Crystal & Space group & System & Method & Remark & Result \\
\hline
Al1 Ge1 Y1 & P$\bar{6}$m2 & - & GAM & doubtful: it relaxed to a cell whose proportions differ from the given one's by over 8% & density of electronic states g(E) within roughly 0.2 eV on either side of the Fermi level 0.419 states/eV per atom; Fermi-surface average of v$_F$ 6.653 10⁵ m/s; directionally averaged bare plasma frequency 5.451 eV; Drude ħω_p (ab-plane component) 4.538 eV; intraband plasma energy for polarisation parallel to the c axis 6.925 eV; product of resistivity and electron mean free path, averaged over directions 12.51 10⁻¹⁶ Ω m² \\
C2 Ca2 La1 & R$\bar{3}$m & - & HSE12 & - & density of electronic states g(E) within roughly 0.2 eV on either side of the Fermi level 0.992 states/eV per atom \\
Ag2 Al3 Hf1 Ni1 Ti2 & Amm2 & - & DFT-HSE06 & - & density of electronic states g(E) within roughly 0.2 eV on either side of the Fermi level 0.387 states/eV per atom \\
Ag1 Ir1 Ti4 & P4/mmm & - & vdW-DF3-opt2 & - & density of electronic states g(E) within roughly 0.2 eV on either side of the Fermi level 0.540 states/eV per atom \\
Ga1 Hf1 Rh1 Ru1 & F$\bar{4}$3m & under biaxial strain of +3% in the (001) plane & LDA (VWN) & - & density of electronic states g(E) within roughly 0.2 eV on either side of the Fermi level 0.147 states/eV per atom \\
Ag3 Ca2 La1 & P4/mmm & using the Ca$_2$Mg$_3$La cell parameters & HSEsol+SOC & - & density of electronic states g(E) within roughly 0.2 eV on either side of the Fermi level 0.595 states/eV per atom \\
NbRhCo4 & F-43m & - & DFT-HSE06 & - & density of electronic states g(E) within roughly 0.2 eV on either side of the Fermi level 0.466 states/eV per atom; spin polarization near E$_F$ -54.98 %; largest atomic spin magnetic moment 2.119 μB \\
Cu1 Pt2 W1 & P4/mmm & (100) plane strained biaxially by +1.5%, remaining dimensions unchanged & DFT-PBEsol & - & density of electronic states g(E) within roughly 0.2 eV on either side of the Fermi level 0.473 states/eV per atom; Fermi-surface average of v$_F$ 5.427 10⁵ m/s; strain energy 11.22 meV per atom; avg. in-plane stress (+ = tension) 8.073 GPa \\